Calculated properties

Calculations on a nitrogen substitutional on phosphorus in InP (uncharged) with hybrid DFT (HSE06) yield a distance from N to In (the 4 nearest In) of 2.27 Å and a stretching force constant between N and In (the 4 nearest In) of 4.4 eV/Å².